Task: estimate the r2SCAN shifted to the HSE06 gap + SOC result for CsAtO$_{3}$ [R3m].
Answer: refractive index at 589 nm (across c) 2.42 and refractive index at 589 nm (along c) 2.07

Q: What does r2SCAN+rVV10 shifted to the HSE06 gap give for BaLaGaSe4 [P21/m]?
A: The refractive index at 589 nm (at 49° from c) is 2.65, the refractive index at 589 nm (along b) is 2.69 and the refractive index at 589 nm (at 31° from a) is 2.71.

Task: estimate the r2SCAN+rVV10 shifted to the HSE06 gap result for LaAu$_{3}$(CN)$_{6}$·3H$_{2}$O [P6$_{3}$/mcm].
Answer: refractive index at 589 nm (across c) 2.35 and refractive index at 589 nm (along c) 2.13

Q: What does r2SCAN shifted to the HSE06 gap + SOC give for KYPo2 [R-3m]?
A: The refractive index at 589 nm (across c) is 4.11 and the refractive index at 589 nm (along c) is 3.29.

Task: estimate the r2SCAN shifted to the HSE06 gap result for Cs$_{2}$RbRh$_{3}$F$_{12}$ (cesium rubidium rhodium fluoride) [R$\bar{3}$m].
Answer: refractive index at 589 nm (across c) 1.76 and refractive index at 589 nm (along c) 1.67

Q: What does r2SCAN+U shifted to the HSE06 gap give for CaMn$_{2}$(P$_{2}$O$_{7}$)$_{2}$ [P1]?
A: The refractive index at 589 nm (at 43° from a) is 1.58, the refractive index at 589 nm (at 55° from c) is 1.67 and the refractive index at 589 nm (at 24° from b) is 1.73.

Q: What does r2SCAN+rVV10 shifted to the HSE06 gap give for C$_{28}$H$_{24}$HgN$_{2}$O$_{2}$S$_{2}$ [P$\bar{1}$]?
A: The refractive index at 589 nm (at 22° from a) is 1.75, the refractive index at 589 nm (at 38° from b) is 1.95 and the refractive index at 589 nm (at 52° from b) is 1.99.

Q: What does r2SCAN shifted to the HSE06 gap + SOC give for RbKUS4 [Cmcm]?
A: The refractive index at 589 nm (along a) is 2.60, the refractive index at 589 nm (along b) is 2.83 and the refractive index at 589 nm (along c) is 2.57.

Q: What does r2SCAN+rVV10 shifted to the HSE06 gap give for TlLaZnSe$_{3}$ (thallium lanthanum zinc selenide) [Cmcm]?
A: The refractive index at 589 nm (along a) is 2.91, the refractive index at 589 nm (along b) is 2.80 and the refractive index at 589 nm (along c) is 2.79.

Q: What does r2SCAN+rVV10 shifted to the HSE06 gap give for Na2MgHfTe4 [P2/m]?
A: The refractive index at 589 nm (nearly perpendicular to the ab plane) is 3.10, the refractive index at 589 nm (along b) is 3.81 and the refractive index at 589 nm (at 6° from a) is 4.10.

Q: What does r2SCAN+rVV10 shifted to the HSE06 gap give for BSeF [P3m1]?
A: The refractive index at 589 nm (across c) is 2.36 and the refractive index at 589 nm (along c) is 1.81.

Task: estimate the r2SCAN shifted to the HSE06 gap result for KNb3O8 [Cmcm].
Answer: refractive index at 589 nm (along a) 2.01, refractive index at 589 nm (along b) 2.02 and refractive index at 589 nm (along c) 2.10

Task: estimate the r2SCAN+U shifted to the HSE06 gap result for LaCeTi$_{2}$O$_{6}$ (lanthanum cerium titanium oxide) [Pmn2$_{1}$].
Answer: refractive index at 589 nm (along a) 2.66, refractive index at 589 nm (along b) 3.12 and refractive index at 589 nm (along c) 2.91

Task: estimate the r2SCAN+rVV10 shifted to the HSE06 gap result for C$_{30}$H$_{20}$Cd$_{3}$N$_{14}$S$_{12}$ [P$\bar{1}$].
Answer: refractive index at 589 nm (at 33° from c) 1.82, refractive index at 589 nm (at 37° from b) 2.03 and refractive index at 589 nm (at 13° from a) 2.10

Q: What does r2SCAN shifted to the HSE06 gap give for SrYCuSe$_{2}$S [Cmcm]?
A: The refractive index at 589 nm (along a) is 2.73, the refractive index at 589 nm (along b) is 2.66 and the refractive index at 589 nm (along c) is 2.70.

Q: What does r2SCAN+rVV10 shifted to the HSE06 gap give for CsNpSeS [P$\bar{3}$m1]?
A: The refractive index at 589 nm (across c) is 2.84 and the refractive index at 589 nm (along c) is 2.37.

Task: estimate the r2SCAN shifted to the HSE06 gap result for calcium pyrovanadate [C2/m].
Answer: refractive index at 589 nm (at 20° from a) 1.92, refractive index at 589 nm (along b) 1.99 and refractive index at 589 nm (at 32° from c) 2.01

Q: What does r2SCAN+rVV10 shifted to the HSE06 gap give for Cs$_{3}$AgMg$_{2}$Cl$_{8}$ (cesium silver magnesium chloride) [P$\bar{3}$m1]?
A: The refractive index at 589 nm (across c) is 1.65 and the refractive index at 589 nm (along c) is 1.68.

Q: What does r2SCAN+U shifted to the HSE06 gap give for Ca$_{2}$Fe$_{7}$O$_{11}$ (calcium iron oxide) [C2/m]?
A: The refractive index at 589 nm (at 10° from c) is 2.38, the refractive index at 589 nm (nearly perpendicular to the bc plane) is 2.46 and the refractive index at 589 nm (along b) is 2.55.

Task: estimate the r2SCAN shifted to the HSE06 gap result for RbNp(PO$_{4}$)$_{2}$ [C2/m].
Answer: refractive index at 589 nm (at 12° from c) 1.74, refractive index at 589 nm (along b) 1.75 and refractive index at 589 nm (at 17° from a) 1.80

Task: estimate the r2SCAN shifted to the HSE06 gap result for Rb$_{2}$RhAgH$_{6}$ (rubidium rhodium silver hydride) [P$\bar{3}$m1].
Answer: refractive index at 589 nm (across c) 1.86 and refractive index at 589 nm (along c) 2.21

Q: What does r2SCAN shifted to the HSE06 gap give for LaPuO$_{2}$Te [I4mm]?
A: The refractive index at 589 nm (across c) is 2.72 and the refractive index at 589 nm (along c) is 2.51.

Q: What does r2SCAN shifted to the HSE06 gap give for Ca10Al3Ti4Ta3Si10O50 [P-1]?
A: The refractive index at 589 nm (at 41° from a) is 1.84, the refractive index at 589 nm (at 42° from c) is 1.86 and the refractive index at 589 nm (at 7° from b) is 1.96.

Q: What does r2SCAN shifted to the HSE06 gap give for CeCuNTe [P4/nmm]?
A: The refractive index at 589 nm (across c) is 3.62 and the refractive index at 589 nm (along c) is 3.83.